Simulation summary

Within r²SCAN, BaSrCaIn2Sb4 (P2_1/m, no. 11) (SL with (m, n) = (2, 2)) is found to have a mean distance from Ba to its 7 nearest neighbours of 3.630 Å and a mean distance from Sr to its 7 nearest neighbours of 3.543 Å.